At the mBEEF level, CaNi₂Cu₄(1 0 1) (I4/mmm, tetragonal) (film 11.3 angstroms in thickness) shows an electronic density of states near the Fermi level (within about 0.2 eV) of 0.481 states/eV per atom. According to mTASK, a neutral native lanthanum interstitial (Laᵢ) in LaHCl₂ (R3m, rhombohedral) (calculated in a cell of 28 atoms) has a total magnetization of the cell of 3.005 μB and a maximum local spin moment of 0.766 μB. According to r²SCAN+rVV10, Cs2PbSn2Te4 (C2/m) has an E_f of -0.72 eV atom⁻¹. According to HSEsol, In₂GaP₂As(1 0 0) (I4̄m2, tetragonal) (film 6.1 angstroms in thickness) has an E_vac − E_VBM of 5.42 eV.